Simulation summary

HSE predicts that a zinc-on-gallium substitution adjacent to an iron-on-gallium substitution (Zn_Ga–Fe_Ga) in wurtzite GaN (P6_3mc) (charge -1, spin 5/2, about Cs symmetry, nucleus: Ga with 4 N at 1.94 to 1.95 Å, 3.19 Å from the atom with the most spin, mean of 2 alike, the higher in isotropic coupling's size of 2 such) (remark: the isotropic part lacks core polarization) has a principal ⁶⁹Ga hyperfine value (smallest in size) of 5.18 MHz, a principal ⁶⁹Ga hyperfine value (middle in size) of 5.95 MHz and a principal ⁶⁹Ga hyperfine value (largest in size) of 8.26 MHz.